DFT results

AlN, B$_{\mathrm{Al}}$-Si$_{\mathrm{Al}}$ pair, charge 0, C1 symmetry, atom: the defect's Si, with 4 N as neighbours by DFT-r2SCAN -> highest local vibrational mode (LVM) frequency with only this atom allowed to move 626 cm-1, single-atom vibrational frequency along the axis of intermediate stiffness with all other atoms frozen 533 cm-1, Einstein wavenumber along the softest principal axis (all other atoms fixed) 526 cm-1